tetragonal ordered Sr<sub>1.5</sub>Ca<sub>0.5</sub>HgSn (P-4m2) was studied in PET-MAD-S 1.6 (machine-learned potential), where its K<sub>0</sub> equals 39 GPa.